Computed values

Task: estimate the rev-vdW-DF2//r²SCAN+rVV10 result for the reaction N-Zr(C5H5)(NH2)2* + NH3 → N-Zr(NH2)3* + CpH (co-reactant's ligand exchange; following N-H* + ZrCp(NMe2)3 → N-Zr(C5H5)(NMe2)2* + HNMe2 and then N-Zr(C5H5)(NMe2)2* + NH3 → N-Zr(C5H5)(NH2)(NMe2)* + HNMe2 and then N-Zr(C5H5)(NH2)(NMe2)* + NH3 → N-Zr(C5H5)(NH2)2* + HNMe2; the grafted Zr is bonded to one NH of the surface) on β-Si3N4(0001) with 6.0 NH2 and 6.0 NH per nm² (1.50 nm² cell) (remark: not checked against measurements).
Answer: reactant E$_{ad}$ (negative for exothermic adsorption) -0.66 eV, E(separated products) − E(separated reactants) 1.09 eV, reaction energy ΔE at the best site sampled, with reactants and products at infinite separation 1.01 eV, E(adsorbed products before desorption) − E(separated reactants) 0.82 eV and desorption energy of the gas-phase product 0.27 eV

Task: estimate the hybrid DFT (HSE06) result for La on Si's site near the interface of SiO2 on Si0.75Ge0.25(001) strained to Si (1.7 Å into the amorphous SiO2 from interface 1, at a site bonded to 4 O, Fermi level at the VBM of Si0.75Ge0.25, against double hcp La and Si) (remark: one site in one model; a hybrid's energy for a metal is a doubtful reference; not checked against measurements).
Answer: formation energy, charge state -1 0.36 eV

Task: estimate the LAK on r²SCAN geometries result for an O atom (bonded to 1 In, 1 Ga and 2 Zn at 1.94 to 2.27 Å) in amorphous In-Ga-Zn oxide (In:Ga:Zn = 2:3:1) (defect-free, quenched sample 6) (remark: such values missed their lab check; a learned potential made the glass; the sign means little, as η is near 1).
Answer: ¹⁷O quadrupolar coupling constant C_Q -1.77 MHz

Q: What does r²SCAN+rVV10 give for a C atom (bonded to 3 H and Al) of intact adsorbed AlMe2Cl on bare cubic TaN(100), distorted (coverage 0.65 per nm²) (remark: the thin slab distorts; the surface is metastable, as it has a lower form)?
A: The d$_{min}$(C–H) is 1.09 Å, the longest C–H bond length is 1.10 Å, the bond distance R(C–Al) is 1.94 Å and the Δz above the uppermost heavy atom of the adsorbate-free surface is 3.5 Å.

Task: estimate the HSE06 ΔSCF on r²SCAN+rVV10 geometries result for an F atom (bonded to Si) of intact adsorbed SiF4 on amorphous HfO$_{2}$ surface at a coverage of 6.7 F atoms per nm² (surface concentration Γ = 0.84 nm⁻²) (remark: not checked against measurements; one small patch, and a learned potential made the glass; the surface is metastable, as it has a lower form; a bond of the surface opens).
Answer: F 1s core-level shift (CLS) from the line of F bound to Si in gas-phase SiF$_{4}$ -2.52 eV

Task: estimate the HSE06 on r²SCAN geometries result for an O atom (bonded to 3 In and 1 Ga; 3.87 Å from the defect) at an O vacancy holding one H (charge +1; as H on metal; the missing O was bonded to 1 In and 2 Zn; nearest metals Zn at 1.9 Å, Zn at 2.0 Å, In at 2.1 Å, In at 3.3 Å and Ga at 3.4 Å) in amorphous InGaZnO_x (In/Ga/Zn molar ratio 3/1/2) (remark: such values missed their lab check; a learned potential made the glass).
Answer: ¹⁷O quadrupolar coupling constant C_Q -2.70 MHz

Task: estimate the DFT (r2SCAN) result for the N–vacancy complex (N$_{O}$–V$_{La}$) in rhombohedral perovskite LaAlO$_{3}$ (q = +2) (remark: such values missed their lab check, which had only other elements).
Answer: initial-state Al 2p core-level binding energy shift relative to the pristine crystal for an atom 2.8 Å from the defect center 0.31 eV, initial-state Al 2p core-level binding energy shift relative to the pristine crystal for an atom 3.0 Å from the defect center 0.28 eV, initial-state Al 2p ΔBE referenced to the defect-free host (1 atom, distance to defect center 3.2 Å, algebraic minimum over 2 nonequivalent sites at that distance) 0.46 eV and Al 2p BE(defective) − BE(pristine), initial state only, single atom, higher-valued of 2 kinds of site at 3.2 Å from the defect centre 0.71 eV

Task: estimate the PBEsol (partly with r²SCAN force constants) + T-matrix and Boltzmann transport result for Zn-site Cu (Cu$_{Zn}$) in ZnO (charge state +1, 2 unpaired electrons, free-carrier scattering neglected, defect concentration 1 × 10²⁰ cm⁻³) (remark: the same calculation in r2SCAN missed its lab check on dopants that give free carriers; the defect's scattering is probably a little low; leaves out scattering by the defect's spin or reorientation; the change in the bonds probably reaches beyond the atoms calculated; from a small supercell, whose images affect the defect strongly; sensitive to a small gap between the defect's levels).
Answer: κ$_{L}$ (⊥ c, 300 K) 34.3 W/mK and c-axis lattice thermal conductivity κ$_{L}$ at 300 K 40.4 W/mK